Simulation summary

[vdW-DF3-opt1] CaZnSeTe in R3m, #160 (remark: without LO-TO splitting): highest Γ-point phonon frequency = 248 cm-1
[PET-OMat-S (machine-learned potential)] Au2AlAsSe4 in I-4, #82 (remark: without LO-TO splitting): highest Γ-point phonon frequency = 311 cm-1
[MACE-MPA-0 (machine-learned potential)] Ga3Al5PAs7 in Pm (remark: without LO-TO splitting): highest Γ-point phonon frequency = 398 cm-1
[DFT-HSE06] Ru2AgCu3 in Amm2 (remark: without LO-TO splitting): highest Γ-point phonon frequency = 222 cm-1
[PET-MAD-S 1.6 (machine-learned potential)] K2Au2TiTe4 in C222, #21 (remark: without LO-TO splitting): highest Γ-point phonon frequency = 281 cm-1
[PET-OMat-S (machine-learned potential)] Co5Al4 in I4/mmm (remark: without LO-TO splitting): highest Γ-point phonon frequency = 379 cm-1
[r2SCAN+D3(BJ)] C18H10Cl2N2O4 in P21/c (remark: without LO-TO splitting): highest Γ-point phonon frequency = 3226 cm-1
[EAM (force field)] FePt5 in C2/m (remark: without LO-TO splitting): highest Γ-point phonon frequency = 208 cm-1
[DFT-r2SCAN] Mg3PtAu2 in P4/mmm (remark: without LO-TO splitting): highest Γ-point phonon frequency = 297 cm-1
[DFT-PBEsol] VNi2Al in P4/mmm, -1% biaxial strain in the (001) plane (remark: without LO-TO splitting): highest Γ-point phonon frequency = 336 cm-1
[Tersoff (force field)] beryllium monoxide in P4_2/mnm, #136, +1% equibiaxial strain in (001) (remark: without LO-TO splitting): highest Γ-point phonon frequency = 1261 cm-1; vs experiment: unstrained BeO (bromellite, P63mc): highest zone-centre phonon 1097 cm⁻¹ (Raman)
[DFT-PBEsol] ZnCd5S2Te4 in P3m1, #156 (remark: without LO-TO splitting): highest Γ-point phonon frequency = 302 cm-1
[PET-OMat-S (machine-learned potential)] ordered Hf0.5Ti0.5Zr2Sn2 in P4/m, #83 (remark: without LO-TO splitting): highest Γ-point phonon frequency = 232 cm-1
[MACE-MPA-0 (machine-learned potential)] ordered Cu2HfTe2.5S0.5 in Cm, #8 (remark: without LO-TO splitting): highest Γ-point phonon frequency = 266 cm-1
[DFT-PBEsol] CoAg3Cu4 in P2/m, #10 (remark: without LO-TO splitting): highest Γ-point phonon frequency = 250 cm-1
[DFT-PBEsol] MgAu2SiSe4 in I-42m, #121 (remark: without LO-TO splitting): highest Γ-point phonon frequency = 383 cm-1